Calculations on the cubic HoTe(100)/tetragonal Ga2Te5(121) interface with r2SCAN+rVV10 (remark: this method failed a lab check: work of separation) yield a work of separation of 1.11 J/m^2.